Compound & Symmetry & Method & Average on-site IFC (Mg) [N/m] & Average on-site IFC (Zn) [N/m] & Average on-site IFC (Sb) [N/m] \\
\hline
Mg$_2$ZnSb$_2$ & No. 156 & r²SCAN & 56 & 53 & 89 \\